Simulation summary

Q: What does HSE06 hybrid DFT give for cubic PbTiO3 (space group Pm-3m)?
A: The magnetic moment is 0.00 Bohr magnetons per atom.